Simulation summary

We ran sX-LDA on a (110) surface slab of SnAu (about 15 Å thick, with Bi for the outermost Sn) and found that its electron work function is 4.37 eV.
When a (1 1 1) slab of cubic Ti$_{6}$Sn$_{2}$O (Fm$\bar{3}$m) (4.8 Å film) is calculated with r²SCAN+D3(BJ), the electron work function is 4.42 eV.
When the (100) surface of MgIrZn2 (I4/mmm) (3.8 Å film) is calculated with DFT-PBEsol, the electron work function is 3.20 eV.
When a (1 0 1) slab of tetragonal Ir$_{5}$InAl$_{4}$ (P4/mmm) (8.8 Å film) is calculated with optPBE-vdW, the electron work function is 4.30 eV.
When the (110) surface of MoRu2Ni2 (I4mm) (5.5 Å film) is calculated with DFT-PBEsol, the electron work function is 4.82 eV.
When the (010) surface of Mo6Ag (Fmmm) (10.9 Å film) is calculated with DFT-r2SCAN, the electron work function is 4.54 eV.
When a (001) surface slab of ScZnIn$_{2}$ (about 7 Å thick ({0001} on the underlying hexagonal axes)) is calculated with optB88-vdW, the electron work function is 4.18 eV.
When a (1 1 0) slab of tetragonal NbNiAl$_{2}$ (P4/mmm) (8.0 Å film) is calculated with r²SCAN+rVV10, the electron work function is 4.48 eV.
When a (1 0 0) slab of tetragonal Nb$_{8}$Ir (I4/mmm) (19.4 Å film) is calculated with DFT-HSE06, the electron work function is 3.62 eV.
When a (11$\bar{2}$0) slab of rhombohedral AgZn$_{2}$Ga (R3m) (8.7 Å film) is calculated with TM, the electron work function is 4.14 eV.
When the (001) surface of SrMg2Pt (Cmcm) (16.2 Å film) is calculated with DFT (LDA), the electron work function is 3.33 eV.
When the (11-20) surface of SrAg2Zn (R-3m) (4.5 Å film) is calculated with DFT-HSE06, the electron work function is 3.46 eV.